Simulation summary

In3GaP4 (space group Cm) | PBE+D4 | hole effective mass (harmonic mean over directions) 0.141 m_0
2H-molybdenum ditelluride (space group P63/mmc, #194), two-dimensional crystal, 2-layer | rev-vdW-DF2 (remark: doubtful: two programs disagree under rev-vdW-DF2) | hole effective mass (harmonic mean over directions) 4.426 m_0
NaSc3HgSb2As2 (space group Cmm2, #35) | vdW-DF-C09 (remark: doubtful: the gap is so narrow that the bands may be inverted) | hole effective mass (harmonic mean over directions) 1.973 m_0
Cs2Pd2PtSe4 (space group Fmmm) | rev-vdW-DF2 (remark: doubtful) | hole effective mass (harmonic mean over directions) 1.895 m_0
Zn2GeSiN4 (space group Pc, #7) | PBE | hole effective mass (harmonic mean over directions) 0.693 m_0
InAlGa4N6 (space group Cm, #8) | PBEsol | hole effective mass (harmonic mean over directions) 0.480 m_0 | modulus of rigidity (Hill average) 94.44 GPa | E_VRH 240.9 GPa | maximum phonon frequency at Γ (simulation cell) 718.7 cm-1 | mixing energy relative to InGa5N6 and InAl5N6 in the Cm structure 7.134 meV atom⁻¹
Cs5KZnSe4 (space group Cc, #9) | PBEsol | hole effective mass (harmonic mean over directions) 1.463 m_0
tungsten disulfide (space group P63/mmc, #194), two-dimensional crystal, 4-layer | PBE+D3(BJ) | hole effective mass (harmonic mean over directions) 0.630 m_0
ordered InTe0.5Se0.5 (space group Cm, #8), two-dimensional crystal, layer number N = 1 | rev-vdW-DF2 (remark: doubtful) | hole effective mass (harmonic mean over directions) 5.482 m_0
Sn4Si3GeO16 (space group Imm2, #44) | r²SCAN+rVV10 | hole effective mass (harmonic mean over directions) 1.477 m_0
Sc2AlGaO6 (space group R3, #146) | PBE (remark: doubtful) | hole effective mass (harmonic mean over directions) 1.313 m_0
rhombohedral bismuth triiodide, two-dimensional crystal, layer number N = 1 | LDA | hole effective mass (harmonic mean over directions) 1.291 m_0
alpha-bismuth selenide, two-dimensional crystal, 2-layer | PBE+D3(BJ) | hole effective mass (harmonic mean over directions) 0.428 m_0
4H-cadmium iodide (space group P63mc, #186), two-dimensional crystal, 2-layer | r²SCAN+D3(BJ) | hole effective mass (harmonic mean over directions) 0.647 m_0
ZrHfTi2O8 (space group C222) | LDA+U (remark: doubtful) | hole effective mass (harmonic mean over directions) 2.610 m_0
Pb3STe2 (space group I4/mmm) | r2SCAN | hole effective mass (harmonic mean over directions) 0.131 m_0
ZrTi3Pd4Sn4 (space group P-43m, #215) | r2SCAN | hole effective mass (harmonic mean over directions) 0.780 m_0 | mixing energy relative to TiPdSn and ZrPdSn in the F-43m structure 10.39 meV atom⁻¹
Sn2SiGeO8 (space group Pmmm, #47) | PBEsol | hole effective mass (harmonic mean over directions) 1.684 m_0 | modulus of rigidity (Hill average) 105.3 GPa | E_VRH 271.7 GPa | maximum phonon frequency at Γ (simulation cell) 859.6 cm-1 | Poisson's ratio (Hill) 0.290 | v_L (polycrystal) 7.623 km s⁻¹
Y6Sc4InGaN12 (space group C2/m, #12) | mBJ | hole effective mass (harmonic mean over directions) 0.531 m_0
BN (space group P-6m2), sheet, 1 layer | WC | hole effective mass (harmonic mean over directions) 0.638 m_0
Na4MoWO8 (space group F-43m, #216) | PBEsol+U | hole effective mass (harmonic mean over directions) 4.917 m_0
Sc4InGa3N8 (space group P2/m, #10) | r2SCAN | hole effective mass (harmonic mean over directions) 0.577 m_0
K4Na2Al2AsP3 (space group Cm) | PBE (remark: doubtful) | hole effective mass (harmonic mean over directions) 2.677 m_0
Na4MgTe2BrCl (space group I4mm) | LDA | hole effective mass (harmonic mean over directions) 0.505 m_0 | maximum phonon frequency at Γ (simulation cell) 293.3 cm-1
Ge2SiCN4O2 (space group P1, #1) | PBEsol | hole effective mass (harmonic mean over directions) 1.560 m_0 | mixing energy relative to GeSiN2O and GeCN2O in the Cc structure 24.54 meV atom⁻¹
In4SnGeSi2O14 (space group Cm, #8) | LDA (remark: doubtful) | hole effective mass (harmonic mean over directions) 2.485 m_0
Hf2SnS6 (space group C2/m, #12), two-dimensional crystal, 2-layer | rSCAN | hole effective mass (harmonic mean over directions) 0.433 m_0
AlInBPAs2 (space group C2221, #20) | PBE+D3(BJ) | hole effective mass (harmonic mean over directions) 0.179 m_0
HgGa2Se4 (space group C2) | PBE | hole effective mass (harmonic mean over directions) 0.273 m_0
Pb2LaNbS3O3 (space group Pmm2, #25) | PBE | hole effective mass (harmonic mean over directions) 1.007 m_0
LuInScAlO6 (space group R3) | PBEsol (remark: doubtful) | hole effective mass (harmonic mean over directions) 1.971 m_0
platinum disulfide (space group P-3m1, #164), two-dimensional crystal, layer number N = 1 | PBE+D3(BJ) (remark: doubtful) | hole effective mass (harmonic mean over directions) 1.825 m_0